DFT results

Task: estimate the r²SCAN result for Cs2NaAu2 [C2/c, monoclinic].
Answer: wavelength of the reflectance dip 510 nm and reflectance at the dip 20 %